Calculated properties

Within r²SCAN+rVV10, the band of the scissor of NH2 bonded to two Ir (2 modes per cell) at the reacting site after the step N2H4 → NH2* + NH2* (N2H4 dissociates at its N-N bond) on clean Ir(111) surface (computational cell 1.0 nm² in area) (remark: not checked against measurements; the product may have lower forms) is found to have a surface-normal component of the infrared intensity per cell of 59 km/mol. GaSb in F$\bar{4}$3m ([110] tensile deformation with full transverse and shear relaxation) was studied in DFT-r2SCAN, where its E$_{strain}$ at tensile strain ε = 25% equals 276.0 meV per atom and its E$_{strain}$ at tensile strain ε = 27.5% equals 310.9 meV per atom. Within HSE06 on r²SCAN geometries, AlN (space group P63mc) doped with 1.3×10²¹ cm⁻³ Si (2.78% of the Al sublattice) (periodic neutral dopants, r2SCAN lattice of the undoped material, dopant site symmetry m, SOC not included) (remark: not checked against measurements; another form is close in energy, and other methods may prefer it; other states lie between the host-like edges) is found to have a calculated doping-induced band gap change between the host-like band edges of 0.011 eV and a calculated E$_g$ between filled and empty bands (doped supercell, sampled k-points) of 0.908 eV. Within DFT-r2SCAN, the metal with the most spin at an O vacancy holding one H (charge 0; with one electron trapped on metals) in amorphous In-Ga-Zn-O (In:Ga:Zn = 1:3:6) (remark: not checked against measurements; a learned potential made the glass; this method's Ga and In couplings were 30 to 70% too small in two measured radicals; the isotropic part lacks core polarization; such forms are almost never the stable ones; some sites may ionize in a larger cell) is found to have a ⟨A$_{iso}$(⁶⁹Ga)⟩ over 16 sites where that is Ga of 1909 MHz, a minimum Fermi contact coupling A$_{iso}$ of ⁶⁹Ga over the 16 sites where that is Ga of 1009 MHz, an A$_{iso}$(⁶⁹Ga), maximum over 16 sites where that is Ga of 3758 MHz, a scatter (1σ) of the isotropic ⁶⁹Ga hyperfine coupling over 16 sites where that is Ga of 737 MHz, an isotropic ⁶⁹Ga hyperfine coupling (mean over the 13 sites where it's bonded to 3 O) of 1982 MHz and an isotropic ⁶⁹Ga hyperfine coupling (mean over the 3 sites where it's bonded to 3 O and 1 H) of 1596 MHz. Within DFT-HSE06, Ca on Ga's site next to a vacancy of O in β-Ga2O3 in C2/m (on the Ga site with 6 O neighbours at a mean 2.00 Å and the O site with 3 Ga neighbours at a mean 1.87 Å, net spin 1 μB at charge 0 and 0 μB at charge -1, in a metastable form at charge 0) (remark: one charge is never the lowest (negative U); the host also self-traps holes; such energies were too low in their lab check) is found to have a classical (Franck-Condon) emission energy for radiative hole capture at charge -1 of 0.92 eV and a Franck-Condon photoionization energy for hole release from charge 0 of 3.71 eV. a Si vacancy with added 3 H near the interface of Si3N4 on Si(001) (3.8 Å into the Si from interface 1) was studied in DFT-HSE06 (remark: one site in one model), where its net magnetic moment (spin only) in charge state -1 equals 0.00 μ_B. An O atom (neighbours In at 2.04 Å (which has 5 O), In at 2.13 Å (5 O), In at 2.30 Å (6 O); 3.77 Å from the defect) at an O vacancy holding one H (charge 0; as H on metal; the missing O was bonded to 3 In; nearest metals Ga at 2.0 Å, In at 2.3 Å, In at 2.3 Å, In at 2.6 Å and In at 3.7 Å) in amorphous In-Ga-Zn-O (In:Ga:Zn = 4:1:1) was studied in LAK on r²SCAN geometries (remark: a learned potential made the glass; the structure isn't a minimum in HSE06; it may ionize in a larger cell; this form is never the stable one in HSE06), where its s-projected atomic spin population (PAW sphere) equals 0.006 electrons and its p component of the local spin magnetization in the PAW sphere equals 0.079 electrons. Within DFT-r2SCAN, C_i defect near the interface of nitrided SiO$_2$ on the (11$\bar{2}$0) face of 4H-SiC (distance 0.9 Å into a-SiO$_2$ from interface 2, bonding: 1 N (q = +2), 1 H + 1 O + 2 Si (q = -2)) (remark: one site in one model; one charge is only metastable; the same calculation in HSE06 missed its lab check) is found to have an E(+2/+1) − E$_V$ in terms of the 4H-SiC valence band edge of -0.49 eV and an E(+1/0) − E$_V$ in terms of the 4H-SiC valence band edge of -0.05 eV. C$_6$H$_6$ adsorbed on CsCl-type RuSi(110), Ru/Si termination, Si precoverage 14.4 nm⁻² (slab area 0.97 × 10⁻¹⁴ cm² per cell) was studied in rev-vdW-DF2, where its internal C-C bond length of the adsorbate equals 1.40 Å. A free-standing 0.48 nm diameter [110] nanowire of W$_2$N in I4$_1$/amd (longitudinal transport at 300 K, one 9-atom W$_6$N$_3$ unit per period) was studied in DFT-r2SCAN (remark: not checked against measurements; partly reconstructed from the ideal cut; magnetic here, unlike the bulk, perhaps spuriously; functionals differ widely on its moments; another spin state competes), where its conductance in the ballistic limit equals 1.00 G₀, its Sharvin conductance per unit area equals 0.433 ×10¹⁵ S/m², its specific ballistic conductance (G/A) divided by its bulk value equals 0.498, its conductivity relative to bulk at the same constant relaxation time equals 0.351 and its percentage of ballistic conductance from the spin channel that dominates transport equals 50 %. Within LAK ΔSCF on r²SCAN geometries, an O atom (bonded to 4 Hf at 2.09 to 2.29 Å; 2.4 Å from the defect's centre; 3.8 Å into the monoclinic HfO2(001) from the electrode's outer plane) at an O vacancy (4.5 Å into the monoclinic HfO2(001) from the electrode's outer plane) in a stack of (001)-oriented monoclinic HfO$_2$ between two (111)-oriented TiN electrodes (remark: atoms' shifts narrowly missed their lab check; one small model of the interface; the oxide's binding energies are probably too high) is found to have an O 1s XPS peak position in binding energy (E$_F$ = 0, calibrated to one measured peak) of 532.02 eV. Within HSE06 (partly with r²SCAN force constants) + T-matrix, Ga$_{B}$ in c-BP (zero net charge) (remark: not checked against measurements) is found to have a lowest resonant phonon-scattering frequency, sharp or broad, from the scattering phase shifts of 4.8 THz. Within r²SCAN+rVV10, the etch step (*N)2(*NH)SiF + HF(g) + HF(g) → (*N)(*NH)SiF2 + *NH + HF(g) (HF breaking the Si-N back bond (to *N), with a second HF as the proton's relay) on (0001) surface of β-Si$_3$N$_4$ with 6.0 NH$_2$ nm⁻² and 6.0 NH nm⁻² (periodic surface cell, 1.50 nm² in area) (remark: not checked against measurements) is found to have a reaction energy from the separated reactants to the separated products of 0.01 eV, a reaction energy from the separated reactants to the separated products, at the best site found of -0.34 eV and a reaction energy from the separated reactants to the adsorbed products, before desorption of -0.35 eV. Within rev-vdW-DF2//r²SCAN+rVV10, SiH$_2$Cl$_2$/Si(111)-(2×2) adatom/rest-atom reconstruction (bare) (coverage 0.65 per nm², reacted: split into SiH2Cl (on Si) and Cl (on Si), 1 Si-Cl bond opened) (remark: the same calculation in r2SCAN+rVV10 missed its lab check; other products may be lower) is found to have an energy of reactive adsorption from the gas phase, negative for exothermic adsorption of -1.94 eV. Within r²SCAN+rVV10, the reaction O-H* + NiCp2 → O-Ni(C5H5)* + CpH (first ligand exchange) on hydroxylated HfO$_2$ (monoclinic) ($\bar{1}$11), 2.3 terminal + 2.3 bridging OH/nm^2 (slab model with a 1.31 nm² lateral cell) (remark: not checked against measurements) is found to have an adsorption energy before reaction, E(adsorbed) − E(separated) of -0.92 eV, a reaction energy at the most stable site found, from separated reactants to separated products of -0.10 eV and a reaction energy from separated reactants to adsorbed products, before desorption of -0.46 eV. Within PW6B95-D3(BJ)//ωB97X-D3(BJ), the post-reaction complex of the ligand exchange SiH$_3$N(CH$_3$)$_2$ + BBr$_3$ → SiH$_2$BrN(CH$_3$)$_2$ + BHBr$_2$ in the gas phase (multiplicity: singlet) (remark: not checked against measurements) is found to have an enthalpy at 298 K with respect to the infinitely separated reactants of -147.8 kJ mol⁻¹. The band of the antisymmetric Zr-O stretch of O bonded to Hf and three Zr (mixed with the Zr-O stretch of O bonded to Hf and two Zr; one mode per cell) at the reacting site after the step HfCl3* → HfCl2* + Cl* (earlier: HfCl4 dissociates at its bond to Cl) on pristine m-ZrO$_2$($\bar{1}$11) surface (computational cell 1.3 nm² in area) was studied in r²SCAN+rVV10 (remark: the product may have lower forms; less sure, as it couples to atoms that were held), where its contribution of the assigned motion to the band equals 51 %. Within TASK, a W vacancy near the interface of hexagonal BN on monolayer WSe$_2$ (in monolayer WSe$_2$, 3.2 Å from interface 2, coordinated by 6 Se) (remark: one site in one model; includes a wider rearrangement of the stack; the carrier is trapped on other atoms nearby; not converged with the cell's size; the same calculation in HSE06 missed its lab check) is found to have a U_eff = E(q+1) + E(q−1) − 2E(q) at q = 0 of 0.88 eV, a U_eff = E(q+1) + E(q−1) − 2E(q) at q = -1 of 0.65 eV and a U_eff = E(q+1) + E(q−1) − 2E(q) at q = -2 of 0.83 eV. The Cu$_{Zn}$–S$_{O}$ center in zincite (ZnO) (net charge +1, S = 1 spin state, roughly Cs-symmetric) was studied in DD-PBE0 on HSE06 geometries, where its total copper spin population equals 0.88 electrons, its total oxygen spin population equals 0.68 electrons, its total sulfur spin population equals 0.38 electrons and its total zinc spin population equals 0.06 electrons. An O atom (bonded to 2 Ga and 1 Zn at 1.86 to 2.04 Å) in amorphous gallium zinc oxide with an atomic Ga:Zn ratio of 1:1 (defect-free, melt-quenched sample 6) was studied in HSE06 on r²SCAN geometries (remark: such values missed their lab check; a learned potential made the glass), where its C_Q (e²qQ/h) of ¹⁷O equals 4.71 MHz. Within RPBE, SiO$_2$ in P4$_1$2$_1$2 (α-cristobalite structure, tension along [100] under uniaxial stress) is found to have a true stress at 33.8% tensile strain of 41.5 GPa. the gas-phase protolysis SiH(N(CH3)2)3 + CH3SH → Si(N(CH3)2)3(SCH3) + H2 was studied in PW6B95-D3(BJ)//ωB97X-D3(BJ), where its enthalpy of reaction at 298 K equals -60.5 kJ mol⁻¹. two-step thermal ALD of NiSi (Ni(Me-amd)2 pulse, then Si$_2$H$_6$ pulse) on Ni/Si-terminated NiSi(010) in the b < a < c axis setting (doses: 10 Pa for 2 s then 100 Pa for 10 s, with 5 s purges, Me-amd: N,N'-dimethylacetamidinate) was studied in a mean-field microkinetic model on RPBE//rev-vdW-DF2 (worse than guessing on published processes) (remark: this model missed its lab check; may include a sideways shift of the top layer, which this method favours; growth from the precursor alone may be false; the precursor already loosens a ligand as it lands; the model has no sink for the precursor's carbon, so any that stays limits growth; saturation is unsure, as dense layers rebuild the surface; unlimited, CVD-like growth from an endless supply of gas, with solid C favoured; the amount may depend on the film's assumed reach), where its net growth per cycle of nickel at a deposition temperature of 400 °C equals 8900 atoms/nm² and its net growth per cycle of silicon at a deposition temperature of 400 °C equals 9000 atoms/nm². An O atom (bonded to 1 In, 1 Ga and 1 Zn at 1.80 to 2.09 Å) in amorphous In-Ga-Zn oxide (In:Ga:Zn = 2:1:3) (defect-free, quenched sample 5) was studied in HSE06 on r²SCAN geometries (remark: such values missed their lab check; a learned potential made the glass), where its C_Q (e²qQ/h) of ¹⁷O equals 5.25 MHz. Within ωB97X-D3(BJ), gas-phase SiH$_2$Cl$_2$ activation by CoCl$_2$ through oxidative addition to yield Co(SiH$_2$Cl)Cl$_3$ (remark: a species has a lower, rearranged form; a species is a high-lying sextet, not what would really form) is found to have a Hirshfeld atomic charge q(Co) in the product of 0.33 e. Vanadium diffusion by exchange with a vacancy in Ti$_2$AlC in P6$_3$/mmc (V substituting for Al together with an Al vacancy as the initial state, whose lowest-energy solute-vacancy complex places V on an Ti site) was studied in optB86b-vdW on r²SCAN geometries (remark: not checked against measurements; the host rearranges differently round the pair and the lone vacancy), where its solute–vacancy binding energy (positive = attractive) equals 0.40 eV. Within optB88-vdW//rev-vdW-DF2, BH$_3$ on Pt(111) (remark: the same calculation in rev-vdW-DF2 missed its lab check) is found to have a chemisorption or physisorption energy (negative if bound) of -2.08 eV. the reaction of neutral HF with Si(OH)$_3$-CF$_3$ in water that breaks the Si-C bond (cluster model of an as-made or post-plasma low-k film) (3 additional explicit water molecules, 1 M etchant, associative mechanism) was studied in B3LYP-D4/C-PCM (remark: this method missed its lab check), where its free energy rise between the two structures that determine the ωB97M-V barrier (25 °C) equals 77.2 kJ mol⁻¹. Within DFT-PBEsol, Mo diffusing interstitially in BN in F$\bar{4}$3m (path: the lowest for long-range travel, charge +2) (remark: a rival form or path lies close; not checked against measurements) is found to have a lowest principal value of the elastic dipole difference, saddle point minus orientation-averaged ground state (positive = expansive) of -23.8 eV, an intermediate principal value of the saddle-point elastic dipole tensor relative to the orientation-averaged ground state (positive = expansive) of -4.9 eV and a largest principal value of the saddle-point elastic dipole tensor relative to the orientationally averaged ground-state dipole tensor (positive for lattice expansion) of 4.2 eV. Within rev-vdW-DF2//r²SCAN+rVV10, the etch step (*Si)3CH + H(g) → (*Si)2CH2 + *Si• (H• breaking the C-Si back bond, from the C side) on (000$\bar{1}$)-oriented 4H-SiC in which every outermost carbon atom carries one hydrogen atom (simulation box with 0.98 nm² in-plane area) (remark: r2SCAN+rVV10 missed its lab check on barriers; a lower path may exist; on the hexagonally stacked one of this polytype's two terraces; semilocal DFT tends to lower or remove radicals' barriers) is found to have an activation energy from the adsorbed state of 0.92 eV, a barrier height relative to the separated reactants of 0.83 eV, a backward barrier of 0.61 eV and an overall reaction barrier, taken as the greatest climb from any state to one after it of 0.92 eV. Within r²SCAN+rVV10//rev-vdW-DF2, SiH$_2$I$_2$* dissociation into SiHI$_2$* and H* on the Si-terminated (112) surface of tetragonal WSi$_2$ with 5.6 preadsorbed I atoms per nm² (slab area 1.24 × 10⁻¹⁴ cm² per cell) (remark: the same calculation in rev-vdW-DF2 missed its lab check on clean surfaces' barriers; the surface itself rearranges; the layer rearranges into a higher form than its reference, and a lower one may exist; the layer has a lower arrangement that the search missed; the barrier may be too high, as the path starts above the reactants' lowest state; may include a further rebuilding of the surface; a lower path, on which other bonds change too, may exist) is found to have a transition-state energy relative to the separately adsorbed products of 2.30 eV. Within r²SCAN+rVV10//rev-vdW-DF2, the SiClI$_3$ adsorbate on the Co/Si-terminated CoSi$_2$(110) facet (remark: the same calculation in rev-vdW-DF2 missed its lab check) is found to have a chemisorption or physisorption energy (negative if bound) of -1.24 eV and a formation energy ΔE$_f$ with respect to gaseous HCl, SiH$_4$, HI and H$_2$ of -4.10 eV.